We ran harmonic transition-state theory on optB88-vdW//rev-vdW-DF2 on the reaction (CH3)2NNH2* → N(CH3)2* + NH2* on Ru(0001) precovered with 1.9 (EtCp) per nm² (1.59 nm² cell) (remark: the same calculation in rev-vdW-DF2 missed its lab check on clean surfaces' barriers; any barrier to entering the layer is left out; may be too fast, as any rise to the separated fragments isn't counted) and found that its log10 of the reactive sticking coefficient at 300 °C, neglecting site blocking by the layer is 0.0.